DFT results

| formula | case | theory | remark | Ga-As distance at the transition state (a bond that the reaction breaks, shortest of 3) [Å] | Ga-As distance at the transition state (a bond that the reaction breaks, longest of 3) [Å] |
|---|---|---|---|---|---|
| bare (110) surface of GaAs | etch step (*As)2(*AsH)GaF → the surface without it + GaF(g) (GaF leaving; once the site has reacted with 1 HF), computational cell spanning 1.35 nm² in the surface plane | r²SCAN+rVV10 | a structure isn't fully relaxed; it's only for a move to another site; the saddle may be that of another motion | 2.94 | 5.20 |